Q: What does r²SCAN+rVV10 give for Cs2Mg2SnTe4 (C2/m)?
A: The electron mass (at 4° from a) is 0.19 m_e, the electron mass (along b) is 1.4 m_e and the electron mass (at 4° from the normal to the ab plane) is 9.8 m_e.

Q: What does r²SCAN+U give for Sr2MnNpO6 (P21/c)?
A: The electron mass (at 10° from c) is 5.8 m_e, the electron mass (along b) is 6.8 m_e and the electron mass (at 10° from the normal to the bc plane) is 6.9 m_e.

Task: estimate the r²SCAN+rVV10 result for LiBaBi (P63/mmc).
Answer: electron mass (in the ab plane) 0.30 m_e and electron mass (along c) 0.82 m_e

Task: estimate the DFT (r2SCAN) result for Rb4KCu3F12 (I4/mmm).
Answer: electron mass (in the ab plane) 0.93 m_e

Task: estimate the DFT (r2SCAN) result for TlZnAlF6 (Imma).
Answer: electron mass (along a) 0.72 m_e, electron mass (along b) 1.7 m_e and electron mass (along c) 3.6 m_e

Task: estimate the DFT (r2SCAN) result for Li4Ca2MgSi2N6 (C2/m).
Answer: electron mass (along b) 0.37 m_e, electron mass (at 8° from the normal to the bc plane) 1.1 m_e and electron mass (at 8° from c) 3.2 m_e

Q: What does r²SCAN+rVV10 give for TlAmBr3 (Cmcm)?
A: The electron mass (along a) is 0.27 m_e, the electron mass (along b) is 0.48 m_e and the electron mass (along c) is 0.54 m_e.

Q: What does DFT (r2SCAN) give for Nb5O12F (Pmma)?
A: The electron mass (along b) is 0.29 m_e, the electron mass (along c) is 2.1 m_e and the electron mass (along a) is 2.8 m_e.

Q: What does DFT (r2SCAN) give for Ag3SeF (P21/c)?
A: The electron mass (at 12° from c) is 0.091 m_e, the electron mass (along b) is 0.22 m_e and the electron mass (at 12° from the normal to the bc plane) is 0.40 m_e.

Task: estimate the r²SCAN+U result for Na3MnRh3O8 (R-3m).
Answer: electron mass (in the ab plane) 2.5 m_e and electron mass (along c) 2.8 m_e

Task: estimate the DFT (r2SCAN) result for La2OS2 (Pnma).
Answer: electron mass (along b) 0.55 m_e, electron mass (along c) 0.75 m_e and electron mass (along a) 1.5 m_e

Q: What does DFT (r2SCAN) give for Ba3CdTc2O9 (P-3m1)?
A: The electron mass (in the ab plane) is 3.1 m_e and the electron mass (along c) is 2.2 m_e.

Q: What does r²SCAN+rVV10 give for LaBiCl6 (C2/m)?
A: The electron mass (at 2° from [10−1]) is 1.1 m_e, the electron mass (at 2° from [101]) is 3.7 m_e and the electron mass (along b) is 13 m_e.

Q: What does r²SCAN+rVV10 give for Ba2H2Se (P-3m1)?
A: The electron mass (in the ab plane) is 0.74 m_e and the electron mass (along c) is 0.62 m_e.

Q: What does DFT (r2SCAN) give for CsCaPdF6 (Imma)?
A: The electron mass (along c) is 2.8 m_e, the electron mass (along a) is 4.8 m_e and the electron mass (along b) is 9.1 m_e.

Q: What does r²SCAN+U give for BaSr2CrF8 (P-1)?
A: The electron mass (at 4° from [1−10]) is 12 m_e and the electron mass (at 6° from the normal to the ab plane) is 32 m_e.